Calculated properties

Tl8Cd3Zn9Te16 in P2, monoclinic; r²SCAN; density 6.60 g/cm³; energy above competing phases 63 meV/atom; cohesive energy 2.37 eV/atom
Pr2AlGe4 in Pnma, wavelength: 633, thickness: 10; PBEsol, for the best-conducting or the mean polarisation (remark: above a zero of ε1 at 2.36 eV that is too damped to count); energy of the lowest plasmon for the best-conducting or the mean polarisation 14.76 eV
SrPtH4 in C2/c, monoclinic; GLLB-SC; calculated excess of the least direct gap over the band gap in GLLB-SC 0.30 eV
MgAl2SiAs4 in I-4; r²SCAN; volume 23.1 Å³/atom
KGaTe2 in Cc, monoclinic; r2SCAN+rVV10; calculated least direct gap 1.66 eV
TaNb2B3O12 (116) surface in I41/amd, tetragonal; r²SCAN; surface energy 1.01 J/m2
Li5Ag4Sb3 in I-4m2, tetragonal; r2SCAN, with independent particles; film's extinction coefficient k at 365 nm 2.97; film's refractive index n at 365 nm 3.59
AlHf3S6 in I41/amd, tetragonal; r2SCAN+rVV10; shear modulus 33 GPa; Young's modulus 88 GPa